Calculations on n-type carriers in ordered Hg₀.₅Cd₀.₅Se₀.₅S₀.₅ in R3m with r2SCAN + spin-orbit coupling (remark: The undoped crystal's own electrons and holes change the coefficient by 10 μV/K or more up to 10¹⁸ per cm³ at 600 K and up to 10¹⁹ at 900 K, and the second set's often at heavier doping and lower temperature too. Those values hang on the gap, and on giving electrons and holes the same relaxation time. r2SCAN usually makes a gap too narrow. HSE06 gives these bands a gap of 0.58 eV) yield a Seebeck coefficient at 600 K (doping 1e+18 per cm³) of -133 μV/K and a Seebeck coefficient at 600 K (doping 1e+19 per cm³) of -88 μV/K.